Calculated properties

rhombohedral Na2RhTeO6 (R3, no. 146); DFT-r2SCAN; theoretical band gap 0.43 eV
monoclinic europium borate (P2_1, no. 4); DFT-r2SCAN; theoretical band gap 0.30 eV
Li3BiF6 (Cc); DFT-HSE06; theoretical band gap 7.05 eV
tetragonal Tl5Se2Cl (I4/mcm, no. 140); DFT-HSE06; theoretical band gap 0.35 eV
tetragonal RhZn3 (I4/mmm, no. 139), no spin; DFT-r2SCAN; theoretical band gap 0.00 eV
monoclinic LaPt2Al3 (C2/m, no. 12); DFT-r2SCAN; theoretical band gap 0.00 eV
tetragonal copper aluminum diselenide (P-42c, no. 112); DD-r2SCANH with spin-orbit coupling; theoretical band gap 2.27 eV [experiment: CuAlSe2 (chalcopyrite, I-42d): band gap = 2.67 eV]
SrCdFe2O5 (Cc); r2SCAN+U; theoretical band gap 2.25 eV